Task: estimate the DFT-r2SCAN result for tetragonal YCu4P2 in P42/mnm, #136.
Answer: volume 14 Å³/atom

Q: What does PBEsol+D3 give for rhombohedral aluminium sulphide (Al2S3) in R-3c, #167?
A: The volume is 17 Å³/atom.

Q: What does DFT-r2SCAN give for rhombohedral Sc2Ru3Ni in R-3m, #166?
A: The volume is 16 Å³/atom.

Q: What does DFT-r2SCAN give for Sc3RhPd2Ga3 in P-62m?
A: The volume is 17 Å³/atom.

Q: What does SevenNet-l3i5 (machine-learned potential) give for monoclinic TaNb3Ni4Si4 in Pm, #6?
A: The volume is 14 Å³/atom.

Q: What does PET-OMat-S (machine-learned potential) give for trigonal Nb4Mn6SiGe in P-3m1, #164?
A: The volume is 14 Å³/atom.

Q: What does DFT-r2SCAN give for Hf2Cu2GeSiBiSb in I212121?
A: The volume is 19 Å³/atom.

Q: What does DFT-PBEsol give for tetragonal Cs2MgI4 in I4/mmm, #139?
A: The volume is 45 Å³/atom.